First-principles data

HSE06 at r²SCAN's lattice predicts that Ga on Al's site next to N on O's site in α-Al2O3 (R-3c) (charge +4, C1 symmetry) has an average distance between the defect N atom and 2 neighboring O atoms of 1.354 Å.